| Compound | System | Theory | Remark | a$_{iso}$(¹⁷O) [MHz] | Uniaxial hyperfine constant b of the oxygen-17 nucleus (A∥ = a + 2b) [MHz] |
|---|---|---|---|---|---|
| monoclinic hafnium oxide | Cr-for-Hf substitution (Cr$_\text{Hf}$), charge 0, spin 1, about C1 symmetry, nucleus: O with 3 Hf at 2.06 to 2.12 Å, 2.76 Å from the atom with the most spin | r2SCAN on HSE06 geometries | in a test radical the isotropic part was over 25% off the all-electron value | -3.34 | -1.31 |
| low quartz (silica) | C-for-Si substitution paired with an O self-interstitial (C$_\text{Si}$–O$_\text{i}$), charge +1, spin 1/2, about C1 symmetry, nucleus: O with 1 O at 1.33 Å, part of the defect and with the most spin | r2SCAN on HSE06 geometries | in a test radical the isotropic part was over 25% off the all-electron value | -85.8 | -121 |